HSE06 at r²SCAN's lattice predicts that the complex formed by a Cl-on-O substitution and a H interstitial defect in sapphire (Al2O3) (C1 geometry, q = 0) has a length of the shortest H–Al bond at the defect center in a supercell of 80 lattice sites with single-k-point sampling of 1.548 Å.